First-principles data

polar o-phase of ZrO2 (Pca2_1) with Si substituting 3.12% of the cations and 1.56% of the O sites left vacant without charge compensation, no applied stress, one quasirandom Zr31SiO63 supercell, single-domain homogeneous reversal, Pbcm-mediated, O crossing from one side of the cation planes to the other / HSE06 on r²SCAN+rVV10 geometries (remark: not checked against measurements) / ferroelectric switching energy barrier: 172.1 meV per formula unit
Si(001)-(2×1):H surface, apart from the reacting sites, reaction SbH3(g) → SbH2* + H* (dissociative adsorption) at the two atoms of one dimer (bare Si and bare Si), in-plane supercell area 2.36 nm² / rev-vdW-DF2//r²SCAN+rVV10 (remark: not checked against measurements) / energy of adsorption before reaction, with negative values for bound states: -0.66 eV / reaction energy ΔE, separated reactants → product: -2.54 eV
dissociation of adsorbed CH3CHCHC into adsorbed CH2CHCHC and an adsorbed H atom on Al-terminated γ-TiAl(110) / harmonic transition-state theory on optB88-vdW//rev-vdW-DF2 (remark: the same calculation in rev-vdW-DF2 missed its lab check on barriers) / log10 of the rate constant of the forward reaction in s⁻¹ at 200 °C: 0.9 / log10 of the rate constant of the forward reaction in s⁻¹ at 300 °C: 2.9 / log10 of the rate constant of the forward reaction in s⁻¹ at 400 °C: 4.3 / log10 of the reverse rate constant in s⁻¹ at 300 °C, per site at unit coverages: 1.5
4H-SiC, W at the Si position, Si(k) site, total magnetization 1 μ_B (q = +1) and 2 μ_B (q = 0) / DD-r²SCAN (remark: such values missed their lab check) / reorganisation energy λ for q = +1, starting at the q = 0 equilibrium geometry: 0.34 eV / S (q = +1, from the q = 0 geometry): 4.6 / effective mode energy in charge state +1, one-dimensional +1/0 configuration coordinate: 65 meV / reorganisation energy λ for q = 0, starting at the q = +1 equilibrium geometry: 0.33 eV / S (q = 0, from the q = +1 geometry): 4.5 / effective mode energy in charge state 0, one-dimensional +1/0 configuration coordinate: 64 meV
Al1 P1 (space group F-43m), Ca_Al at the ISF on the (111) plane, q = -1 / r²SCAN (VASP) / Bader charge on Ca at the site closest to the fault plane: 1.4 e / minimum Ca–P separation for the site nearest the fault plane: 2.685 Å / distance of the Ca atom from its nominal position when occupying the site nearest the fault plane: 0.11 Å / QTAIM charge of Ca at a site remote from the fault: 1.4 e / distance from Ca to its nearest P neighbor in the bulk-like region far from the fault: 2.676 Å / off-center displacement of Ca far from the fault: 0.04 Å
bare beta-Ga2O3(010), reaction GaCl3(PMe3)* + 3 H* (on O) → Ga vacancy holding 3 H + GaCl3(PMe3)(g) at a top Ga atom (originally bonded to 3 O), 1.37 nm² slab cell / ωB97M-V//r²SCAN+rVV10 (remark: not checked against measurements; a state may be metastable; the surface is metastable, as it has a lower form) / desorption energy of the etching product: 3.21 eV
the sublimation 1/2 Al2(C5H9O2)2(Et)4(s) → AlC9H19O2(g) (C5H9O2 has SMILES [O-]CC1CCCO1), molecular crystal, space group P21/c, 4 formula units per primitive cell / r²SCAN-D4//rev-vdW-DF2 (remark: the same calculation in rev-vdW-DF2 missed its lab check on differences between like compounds) / sublimation energy at 0 K without ZPE: 149.7 kJ/mol / heat of sublimation at 298 K (approximated as static energy − 2RT): 144.7 kJ/mol
one Al atom on suspended single-layer 1H-WSe2 containing one W vacancy, relaxed adsorption geometry, approach from above / r²SCAN+rVV10 / Bader partial charge of aluminum: 2.27 e / atomic moment of aluminum by Hirshfeld analysis: 0.08 μB / M_tot: 3 μB / nearest-neighbour Al–Se distance: 2.54 Å
bilayer of H-WSTe (S-W-Te from the bottom) on WSe2 midway between AbA BcB and AbA CaC stacking, site letters run upward, cations lowercase and anions uppercase, layers constrained to equal in-plane lattice constants / HSE06-D3(BJ) on r²SCAN+rVV10 geometries (remark: not checked against measurements) / potential step (top vacuum minus bottom vacuum): 1473.1 mV
amorphous Si3N4 functionalized with NH2 (4.3/nm²) and NH (4.3/nm²), etch step (*N)3Si(NH2) + HF(g) + H2O(g) → (*N)3SiF + H2O(g) + NH3(g) (HF replacing NH2, with H2O as the proton's relay), scission of the 1.72 Å bond at the Si with starting Si-N bonds of 1.72, 1.75, 1.77 and 1.77 Å, in-plane cell area 1.16 nm² / r²SCAN+rVV10 (remark: one patch of a glass that a learned potential made; one site of one small amorphous model; the saddle covers only a later part of the step; the surface is metastable, as it has a lower form) / ZPE correction to the activation energy from the adsorbed state: 0.03 eV / zero-point energy difference, transition state minus isolated reactants: 0.22 eV
a vacancy of Zr in amorphous Ru50Zr50, mean over sites / DFT (r2SCAN) (remark: not checked against measurements; a learned potential made the glass; only 1 site gave a value; sites were chosen for an easy hop of the host's atom) / E_vac^f (reference: elemental bulk Zr): 3.12 eV
gas-phase dissociation HfCpCl3⁻ → HfCpCl2 + Cl⁻ / ωB97M-V//ωB97X-D3(BJ) (remark: not checked against measurements) / dissociation energy at 0 K: 2.18 eV
isolated neutral Co–Y atom pair, lowest-energy electronic solution found, vs. two non-interacting atoms / scalar-relativistic ωB97M-V (remark: not checked against measurements) / interatomic potential energy U(r) at r = 0.6 Å: 951.7 eV / interatomic potential energy U(r) at r = 0.7 Å: 532.0 eV / interatomic potential energy U(r) at r = 0.8 Å: 294.1 eV / interatomic potential energy U(r) at r = 0.9 Å: 167.9 eV / interatomic potential energy U(r) at r = 1 Å: 98.47 eV / interatomic potential energy U(r) at r = 1.1 Å: 58.27 eV
(Be, Ge)-codoped w-AlN with Be on 16.7% and Ge on 16.7% of cation sites, zero pressure, one Al32Be8Ge8N48 SQS, single-domain state / DFT (PBEsol) (remark: not checked against measurements) / e33 piezoelectric coefficient: 1.26 C/m2 / e31 piezoelectric coefficient: -0.49 C/m2 / e15 piezoelectric coefficient: -0.27 C/m2 / e31,f: -0.83 C/m2
near-interface oxygen vacancy in a-HfO2/a-InGaZnO4, at a depth of 0.7 Å in amorphous HfO2 from interface 2, with 2 Hf and 1 Zn nearest neighbors / hybrid DFT (HSE06) (remark: one site in one model; one charge is only metastable; a lower structure may be missing; this method missed its lab check; includes rebonding) / configuration coordinate displacement ΔQ for the +2/0 transition: 18.5 amu^½ Å
Zn at the coincidence interface of Cu(111) with Ta-terminated trigonal Ta2N(0001), one solute atom per 0.72 nm², matched at 13:9 surface cells, rotated by 13.9°, Ta2N strained by -1.2% and -1.2% / DFT (r2SCAN) (remark: not checked against measurements; an idealized interface, with no sites tried inside the Ta2N; the conductor would break within itself first) / ΔE_seg (free surface) for a solute moving from a bulk Cu substitutional site onto the Ta2N fracture surface, negative if bound: -0.01 eV
bare Cu(111) slab, reaction [C5H7O2]* + HfCp2Cl2 → Cl* + [C5H7O2]Hf(C5H5)2Cl* (HfCp2Cl2 = dichlorobis(cyclopentadienyl)hafnium) at a full inhibitor layer of acetylacetone (enol) (bound by Hacac → C5H7O2* + ½ H2; 2.7 per nm²), 10 Pa gas pressure, 1.48 nm² cell / transition-state theory on rev-vdW-DF2//r²SCAN+rVV10 (remark: not checked against measurements; a higher saddle may lie on the way; a product has no bond to the surface, and might desorb; an unconfirmed saddle; with estimated vibrations) / log kb (base 10, backward reaction, s⁻¹) at 250 °C: -2.5
gas-phase dissociative ionization e⁻ + RhCp(chd) → RhCp + chd⁺ + 2 e⁻, chd: 1,3-cyclohexadiene / B2GP-PLYP-D3(BJ)//ωB97X-D3(BJ) (remark: not checked against measurements) / thermodynamic threshold energy at 0 K: 11.89 eV
amorphous In-Ga-Zn oxide (In:Ga:Zn = 1:1:4), In atom (bonded to 6 O at 2.15 to 2.32 Å), defect-free, quenched sample 1 / HSE06 on r²SCAN geometries (remark: such values missed their lab check, which had only other elements; a learned potential made the glass) / C_Q (e²qQ/h) of ¹¹⁵In: 148 MHz
amorphous HfO2 on amorphous SiO2, O atom (bonded to 3 Hf at 2.02 to 2.21 Å; 2.0 Å from the defect's centre; 3.5 Å into the amorphous HfO2 from the interface) at an O vacancy (charge 0; 2.7 Å into the amorphous HfO2 from the interface) in a stack / PBEsol ΔSCF on HSE06 geometries (remark: atoms' shifts narrowly missed their lab check; one small model of the interface) / ΔEB(O 1s) referenced to the average line position inside the a-HfO2 layer without the defect: 0.17 eV / initial-state component of the O 1s binding-energy shift, referenced to the average peak position inside the pristine a-HfO2: 0.29 eV / O 1s CLS, screening part (ref. mean line inside defect-free a-HfO2): -0.12 eV
the Σ83 (735)[11-2] symmetric tilt grain boundary in rock-salt TiN / DFT (r2SCAN) / largest interstitial void radius, measured to the nearest nucleus: 2.04 Å
rutile TiO2 (space group P42/mnm), interstitial H next to interstitial H, charge 0, spin 1, about C1 symmetry, nucleus: O with 3 Ti at 1.88 to 2.03 Å, 2.03 Å from the atom with the most spin / DD-PBE0 on HSE06 geometries / isotropic hyperfine interaction with the oxygen-17 nucleus: 2.83 MHz / anisotropic ¹⁷O hyperfine coupling constant b (A∥ = a + 2b): -1.27 MHz / Voronoi spin population of the atom: 0.013 electrons
gaseous TiMe3, name: trimethyltitanium / ωB97M-V//ωB97X-D3(BJ) (remark: a ground state's spin is unsure) / E(anion//anion) − E(anion//neutral): -0.27 eV
reaction Al(N(CH3)2)Cl2* → AlCl2* + N(CH3)2* on Al/Sc-terminated Al3Sc(111) / RPBE//rev-vdW-DF2 (remark: this method puts whole depositions too far uphill) / surface reaction energy ΔE, each adsorbate in its own cell: 0.28 eV
amorphous InGaZnO4 with a low mass density of 5.53 g cm⁻³, Zn atom (bonded to 4 O at 1.87 to 2.02 Å), pristine structure from quench run 1 / LAK on r²SCAN geometries (remark: such values missed their lab check; a learned potential made the glass) / nuclear quadrupole coupling constant C_Q of ⁶⁷Zn: -19.2 MHz
gaseous Mo(OMe)3, name: trimethoxomolybdenum / B2GP-PLYP-D3(BJ)//ωB97X-D3(BJ) (remark: not checked against measurements; a ground state's spin is unsure) / adiabatic IP: 6.19 eV
Rh-on-Rh(111) thermal ALD (Rh(hfac)(CO)2 → CH3CH2I → H2), doses: 10 Pa for 2 s then 100 Pa for 10 s then 100 Pa for 10 s, with 5 s purges, hfac: hexafluoroacetylacetonate / a mean-field microkinetic model on optB88-vdW//rev-vdW-DF2 (worse than guessing on published processes) (remark: this model missed its lab check; the model has no sink for the precursor's carbon, so any that stays limits growth) / low-temperature edge of the ALD window for temperatures scanned from 50 to 400 °C: 175 °C
(Mg, Sn)-codoped w-AlN with Mg on 12.5% and Sn on 12.5% of cation sites, zero pressure, one Al36Mg6Sn6N48 SQS, single-domain state / r²SCAN+rVV10 (remark: not checked against measurements) / C11: 349 GPa / C12: 130 GPa / C13: 103 GPa / C33: 317 GPa / C44: 102 GPa
Al(CH3)2Cl adsorbate on Mo(111) / rev-vdW-DF2 / ΔZPVE on adsorption: -0.01 eV / net Bader charge of the adsorbate: -0.35 e / Δφ on adsorption at 1.2 nm² per adsorbate: -0.24 eV / harmonic ν_max of the adsorbate: 2986 cm⁻¹
the aqueous cleavage of the Si-Ge bond of SiF3-GeH3 (a cluster model of SiGe) by OH⁻, 3 further explicit waters, etchant at 1 mol/L, associative path / r²SCAN-D4/SMD//B3LYP-D4 (remark: this method missed its lab check; ωB97M-V's barriers for Ge and SiGe are far above those from measured etch rates) / free energy of activation ΔG_act (25 °C, max. rise from reactants or any prior minimum): 46.8 kJ/mol / decadic logarithm of the Eyring–Polanyi rate per bond in s⁻¹ at 25 °C with etchant at 1 mol dm⁻³: 4.6
Al0.75Sc0.25N in the sodium chloride structure with Mg occupying 2.08% of the cation positions and O occupying 2.08% of the anion positions, cell and ions relaxed to zero stress, single Al35Sc12MgN47O SQS cell / r²SCAN+rVV10 / V/N_cation: 18.18 Å^3
isolated neutral Sr–Zr atom pair, collision: head-on, energy: CM frame, electronic state: lowest found / scalar-relativistic PBE0 (remark: not checked against measurements) / turning-point distance for a collision energy of 1000 eV: 0.643 Å / turning-point distance for a collision energy of 3000 eV: 0.4617 Å